Calculated properties

Formula  Space group  Theory  Total magnetic moment per atom [μB per atom]
cubic Zn3Mn3B  Fd-3m, no. 227  DFT-r2SCAN  1.40
rhombohedral Ti6Hf2BaNa6O20  R-3, no. 148  r2SCAN+U  0.00